Sr2SbSnP [P21/m], (010) surface, 13.2 Å film by PBEsol → ionization potential (IP) 3.9 eV
(010)-oriented RbBr$_{2}$Cl surface [Cm], 10.2 Å film by HSE06 → ionization potential (IP) 7.1 eV
(100)-oriented GaAs surface [P4$_{2}$/mnm], 13.8 Å film by r2SCAN+D3(BJ) → ionization potential (IP) 5.3 eV [lab value: GaAs (F-43m): ionisation energy = 5.4 eV (single crystal, (100) face, 298 K, photoemission yield spectroscopy)]
HfS$_{2}$, Ti at the Hf position (TiHf) in a sheet, 11.1% Ti by vdW-DF2 → ionization potential (IP) 6.7 eV
Sr2Ru3O8 [C2/m], (110) surface, 10.8 Å film by r2SCAN → ionization potential (IP) 3.8 eV
(11-20)-oriented Au$_{2}$TlKTe$_{2}$ surface [P-3m1], 9.3 Å film by r2SCAN → ionization potential (IP) 4.7 eV
(101)-oriented PtTl$_{2}$Cl$_{4}$Br$_{2}$ surface [I4/mmm], 5.7 Å film by PBEsol → ionization potential (IP) 6.5 eV
SnGeBi2Se5 [Cm], (010) surface, 11.6 Å film by HISS+SOC → ionization potential (IP) 5.2 eV
MgZn2Se3 [I-4m2], (100) surface, 4.0 Å film by PBEsol → ionization potential (IP) 6.0 eV
Pb3S2I2 [C2/m], (001) surface, 16.2 Å film by HSE06 → ionization potential (IP) 6.0 eV
(010)-oriented Zn$_{3}$Mg$_{2}$S$_{4}$Se surface [Cm], 5.9 Å film by HISS+SOC → ionization potential (IP) 7.0 eV
(100)-oriented KHS surface [Cmcm], 4.6 Å film by HSE06 → ionization potential (IP) 5.6 eV
PtSiS, (100) slab, about 9 Å thick by PBEsol → ionization potential (IP) 4.9 eV
(110)-oriented Cd$_{2}$MgTe$_{3}$ surface [Cmc2$_{1}$], 4.5 Å film by GAM → ionization potential (IP) 5.6 eV
(101)-oriented Ga$_{2}$MgTe$_{4}$ surface [I-42m], 16.1 Å film by HISS → ionization potential (IP) 6.1 eV
(001)-oriented InNaSi$_{2}$O$_{6}$ clinopyroxene surface, 5.1 Å film by vdW-DF2 → ionization potential (IP) 6.1 eV
(001)-oriented ZnSb$_{2}$ surface [P2$_{1}$/c], 12.9 Å film by BEEF-vdW → ionization potential (IP) 5.0 eV
RbSbO2 [C2/c], (001) surface, 7.0 Å film by PBEsol → ionization potential (IP) 4.4 eV
(100)-oriented VK$_{3}$O$_{4}$ surface [I-42m], 8.3 Å film by r2SCAN → ionization potential (IP) 5.2 eV
(11-20)-oriented LiKS surface [P6$_{3}$/mmc], 10.4 Å film by LDA → ionization potential (IP) 4.5 eV
(100)-oriented SnAg$_{2}$CaS$_{4}$ surface [I-42m], 9.2 Å film by optB88-vdW → ionization potential (IP) 5.8 eV
Sr2P2O7 [C2/m], (110) surface, 11.4 Å film by r2SCAN+D3(BJ)-ATM → ionization potential (IP) 6.0 eV
(010)-oriented SnCdPb$_{3}$Te$_{5}$ surface [Cm], 4.5 Å film by r2SCAN → ionization potential (IP) 5.1 eV
ordered Sn$_{0.625}$Ge$_{0.375}$O [Pmm2], free-standing 2D crystal, 2 layers by r2SCAN+rVV10 (remark: doubtful) → ionization potential (IP) 4.6 eV
(11-20)-oriented Zn$_{4}$KP$_{3}$ surface [R-3m], 4.0 Å film by HSE06 → ionization potential (IP) 4.6 eV
(110)-oriented SnLi$_{2}$K$_{2}$Te$_{4}$ surface [Fmm2], 13.0 Å film by LDA → ionization potential (IP) 5.5 eV
Te$_{2}$Se, neutral Te vacancy (VTe) (3-fold site) in a sheet, 48-atom cell by HSE06 (remark: doubtful: the cells may differ in a second way, such as a distortion that only some of them made, so their differences needn't come from the stated change) → ionization potential (IP) 6.0 eV
(110) lithium aluminum diselenide surface [I-42d], film 8.3 angstroms in thickness by LAK → ionization potential (IP) 6.4 eV
Zn5SeTe4 [I-4m2], (100) surface, 8.5 Å film by HSE06 → ionization potential (IP) 5.8 eV
(010)-oriented Pb$_{5}$S$_{2}$SeTe$_{2}$ surface [Imm2], 12.4 Å film by HSE06 → ionization potential (IP) 4.8 eV
(110)-oriented CuAsO$_{4}$ surface [I4$_{1}$md], 6.7 Å film by r2SCAN → ionization potential (IP) 7.9 eV
RhSr$_{2}$, (111) slab, about 8 Å thick, with Na for the outermost Sr by PBEsol → ionization potential (IP) 3.2 eV